{"formula": "AuSbTe", "sg": "P3m1", "xc": "r2SCAN+rVV10", "free-carrier plasma frequency [eV]": 6.38, "RMS Fermi velocity [×10⁵ m/s]": 9.99, "ρλ [×10⁻¹⁶ Ω m²]": 13.0, "minimum plasma frequency [eV]": 6.33, "maximum Drude plasma frequency [eV]": 6.48, "figure of merit ρλ along the optimal transport axis [×10⁻¹⁶ Ω m²]": 12.3}
{"formula": "CePt", "sg": "Cmcm", "xc": "DFT-r2SCAN", "free-carrier plasma frequency [eV]": 4.45, "RMS Fermi velocity [×10⁵ m/s]": 3.08, "ρλ [×10⁻¹⁶ Ω m²]": 10.6, "minimum plasma frequency [eV]": 3.94, "maximum Drude plasma frequency [eV]": 4.95, "figure of merit ρλ along the optimal transport axis [×10⁻¹⁶ Ω m²]": 9.00}
{"formula": "Y3Co13B2", "sg": "P6/mmm", "xc": "DFT-r2SCAN", "free-carrier plasma frequency [eV]": 3.06, "RMS Fermi velocity [×10⁵ m/s]": 2.28, "ρλ [×10⁻¹⁶ Ω m²]": 16.4, "minimum plasma frequency [eV]": 3.00, "maximum Drude plasma frequency [eV]": 3.17, "figure of merit ρλ along the optimal transport axis [×10⁻¹⁶ Ω m²]": 14.2}
{"formula": "Ca3Cu2Ge4", "sg": "C2/m", "xc": "DFT-r2SCAN", "free-carrier plasma frequency [eV]": 3.62, "RMS Fermi velocity [×10⁵ m/s]": 5.28, "ρλ [×10⁻¹⁶ Ω m²]": 22.1, "minimum plasma frequency [eV]": 2.26, "maximum Drude plasma frequency [eV]": 4.22, "figure of merit ρλ along the optimal transport axis [×10⁻¹⁶ Ω m²]": 15.8}
{"formula": "Ba2NiO4", "sg": "I4/mmm", "xc": "r2SCAN+U", "free-carrier plasma frequency [eV]": 2.21, "RMS Fermi velocity [×10⁵ m/s]": 2.42, "ρλ [×10⁻¹⁶ Ω m²]": 29.5, "minimum plasma frequency [eV]": 1.47, "maximum Drude plasma frequency [eV]": 2.50, "figure of merit ρλ along the optimal transport axis [×10⁻¹⁶ Ω m²]": 26.7}
{"formula": "Sc8GeP3Se4", "sg": "R-3m", "xc": "DFT-r2SCAN", "free-carrier plasma frequency [eV]": 3.99, "RMS Fermi velocity [×10⁵ m/s]": 5.88, "ρλ [×10⁻¹⁶ Ω m²]": 18.9, "minimum plasma frequency [eV]": 3.40, "maximum Drude plasma frequency [eV]": 4.25, "figure of merit ρλ along the optimal transport axis [×10⁻¹⁶ Ω m²]": 16.9}
{"formula": "HfZrIr", "sg": "Pnma", "xc": "DFT-r2SCAN", "free-carrier plasma frequency [eV]": 3.12, "RMS Fermi velocity [×10⁵ m/s]": 3.22, "ρλ [×10⁻¹⁶ Ω m²]": 18.9, "minimum plasma frequency [eV]": 2.77, "maximum Drude plasma frequency [eV]": 3.36, "figure of merit ρλ along the optimal transport axis [×10⁻¹⁶ Ω m²]": 15.9}
{"formula": "Ti6CP2", "sg": "C2/m", "xc": "DFT-r2SCAN", "free-carrier plasma frequency [eV]": 3.00, "RMS Fermi velocity [×10⁵ m/s]": 2.65, "ρλ [×10⁻¹⁶ Ω m²]": 15.3, "minimum plasma frequency [eV]": 2.11, "maximum Drude plasma frequency [eV]": 4.04, "figure of merit ρλ along the optimal transport axis [×10⁻¹⁶ Ω m²]": 8.51}
{"formula": "Zr2Ir2Ga", "sg": "C2/c", "xc": "DFT-r2SCAN", "free-carrier plasma frequency [eV]": 3.24, "RMS Fermi velocity [×10⁵ m/s]": 3.20, "ρλ [×10⁻¹⁶ Ω m²]": 16.3, "minimum plasma frequency [eV]": 2.44, "maximum Drude plasma frequency [eV]": 4.07, "figure of merit ρλ along the optimal transport axis [×10⁻¹⁶ Ω m²]": 11.2}
{"formula": "Os4Al13", "sg": "C2/m", "xc": "DFT-r2SCAN", "free-carrier plasma frequency [eV]": 3.08, "RMS Fermi velocity [×10⁵ m/s]": 4.46, "ρλ [×10⁻¹⁶ Ω m²]": 25.2, "minimum plasma frequency [eV]": 1.76, "maximum Drude plasma frequency [eV]": 4.60, "figure of merit ρλ along the optimal transport axis [×10⁻¹⁶ Ω m²]": 12.5}
{"formula": "SmTl", "sg": "P4/mmm", "xc": "DFT-r2SCAN", "free-carrier plasma frequency [eV]": 4.13, "RMS Fermi velocity [×10⁵ m/s]": 5.67, "ρλ [×10⁻¹⁶ Ω m²]": 20.1, "minimum plasma frequency [eV]": 3.38, "maximum Drude plasma frequency [eV]": 4.46, "figure of merit ρλ along the optimal transport axis [×10⁻¹⁶ Ω m²]": 17.5}
{"formula": "Ca3Mg2Ga", "sg": "Cmmm", "xc": "DFT-r2SCAN", "free-carrier plasma frequency [eV]": 3.64, "RMS Fermi velocity [×10⁵ m/s]": 4.90, "ρλ [×10⁻¹⁶ Ω m²]": 19.8, "minimum plasma frequency [eV]": 3.55, "maximum Drude plasma frequency [eV]": 3.76, "figure of merit ρλ along the optimal transport axis [×10⁻¹⁶ Ω m²]": 18.7}
{"formula": "Hf4PtAl", "sg": "I422", "xc": "DFT-r2SCAN", "free-carrier plasma frequency [eV]": 2.65, "RMS Fermi velocity [×10⁵ m/s]": 2.49, "ρλ [×10⁻¹⁶ Ω m²]": 19.6, "minimum plasma frequency [eV]": 1.80, "maximum Drude plasma frequency [eV]": 3.81, "figure of merit ρλ along the optimal transport axis [×10⁻¹⁶ Ω m²]": 10.5}
{"formula": "Nb4Ir5In", "sg": "P4/mmm", "xc": "DFT-r2SCAN", "free-carrier plasma frequency [eV]": 6.24, "RMS Fermi velocity [×10⁵ m/s]": 5.90, "ρλ [×10⁻¹⁶ Ω m²]": 7.96, "minimum plasma frequency [eV]": 5.33, "maximum Drude plasma frequency [eV]": 6.65, "figure of merit ρλ along the optimal transport axis [×10⁻¹⁶ Ω m²]": 6.93}
{"formula": "NaPd3H2", "sg": "Cmmm", "xc": "DFT-r2SCAN", "free-carrier plasma frequency [eV]": 4.42, "RMS Fermi velocity [×10⁵ m/s]": 6.00, "ρλ [×10⁻¹⁶ Ω m²]": 15.8, "minimum plasma frequency [eV]": 3.49, "maximum Drude plasma frequency [eV]": 5.46, "figure of merit ρλ along the optimal transport axis [×10⁻¹⁶ Ω m²]": 10.3}
{"formula": "Sr2Pt9Al16", "sg": "Immm", "xc": "DFT-r2SCAN", "free-carrier plasma frequency [eV]": 4.18, "RMS Fermi velocity [×10⁵ m/s]": 5.88, "ρλ [×10⁻¹⁶ Ω m²]": 18.4, "minimum plasma frequency [eV]": 2.34, "maximum Drude plasma frequency [eV]": 5.91, "figure of merit ρλ along the optimal transport axis [×10⁻¹⁶ Ω m²]": 10.3}